{"formula": "trigonal ruthenium nickel silicide RuNi₂Si₆", "sg": "P3̄m1, trigonal", "xc": "BLYP", "remark": "doubtful: it includes the strain energy of another functional's geometry", "enthalpy of formation [eV atom⁻¹]": -0.06}
{"formula": "HfVGe", "sg": "I4/mmm", "case": "(001) surface, 21.6 Å film", "xc": "LDA", "calculated band gap [eV]": 0.00}
{"formula": "GaAl2P3", "sg": "Imm2", "case": "(100) surface, 3.9 Å film", "xc": "HSE06@PBE", "calculated band gap [eV]": 2.99}
{"formula": "CdZnO2", "sg": "P3m1", "case": "(11-20) surface, 16.8 Å film", "xc": "PBEsol", "E_surf [J/m2]": 0.70}
{"formula": "ZrTaC2", "sg": "R-3m", "case": "neutral N interstitial, 28-atom cell, from the pure elements", "xc": "MACE-MPA-0 (machine-learned potential)", "formation enthalpy [eV]": 2.58}
{"formula": "rhombohedral Ru-Rh compound RuRh", "sg": "R3̄m, rhombohedral", "case": "(112̄0) facet, d_slab = 6.7 Å", "xc": "PBEsol", "mean nearest-neighbour distance [angstrom]": 2.545, "film thickness (nucleus to nucleus) [angstrom]": 5.137, "shortest nearest-neighbor distance [angstrom]": 2.499}
{"formula": "AlIn2GaN4", "sg": "P-42m", "xc": "LDA", "volume [A^3/atom]": 12.8}
{"formula": "Li2Zn2PAs", "sg": "R3m", "case": "(11-20) surface, 8.3 Å film", "xc": "LDA", "remark": "doubtful: it includes the strain energy of another functional's geometry", "E_surf [J/m2]": 0.77}
{"formula": "rhombohedral ordered Zn₀.₇₅Cd₀.₂₅Cl₂", "sg": "R3̄m, rhombohedral", "xc": "LDA (VWN)", "remark": "doubtful", "hole conductivity effective mass (directional harmonic mean) [m_0]": 1.362}
{"formula": "SnGeO4", "sg": "Cmmm", "xc": "PBEsol", "remark": "doubtful: it includes the strain energy of another functional's geometry", "enthalpy of formation [eV atom⁻¹]": -1.73}
{"formula": "monoclinic zinc tungstate", "sg": "P2/c, monoclinic", "case": "(001) facet, d_slab = 5.0 Å", "xc": "PBEsol", "calculated direct gap Eg,dir [eV]": 3.577}
{"formula": "rhombohedral As₃P", "sg": "R3̄m, rhombohedral", "xc": "SCAN", "calculated band gap [eV]": 0.00}
{"formula": "rock-salt ytterbium telluride", "xc": "HSE03", "remark": "4f levels left out", "calculated band gap [eV]": 1.86, "expt.": "band gap 1.8 eV (rock salt)"}
{"formula": "trigonal calcium zinc oxide CaZnO₂", "sg": "P3m1, trigonal", "case": "Ag_Ca (site 1 of 3), 1 out of 12", "xc": "r²SCAN", "M_tot per cell [μ_B]": 1, "maximum local spin moment [μ_B]": 0.297}
{"formula": "rhombohedral SbGaSe₂Te", "sg": "R3m, rhombohedral", "xc": "PBE+D3(BJ)", "volume [A^3/atom]": 25.2}
{"formula": "orthorhombic barium iron sulfide BaFe₂S₃", "sg": "Cmcm, orthorhombic", "case": "(110) facet, d_slab = 20.3 Å", "xc": "r²SCAN", "remark": "doubtful", "density of states within about 0.2 eV of the Fermi energy [states/eV per atom]": 0.413}